1. KYPuCl6 (potassium yttrium plutonium chloride) in P-31c: r2SCAN+rVV10 magnetization 0.25 T
2. intermetallic TaNi14Cu in P4/mmm: r2SCAN meta-GGA magnetization 0.49 T, spin polarization at the Fermi level -68 %
3. Pd12CuAu3 in P4/mmm: r2SCAN meta-GGA magnetization 0.11 T, spin polarization at the Fermi level -24 %
4. SrCuCrTe3 (strontium copper chromium telluride) in Cmcm: r2SCAN+rVV10 magnetization 0.23 T, spin polarization at the Fermi level 59 %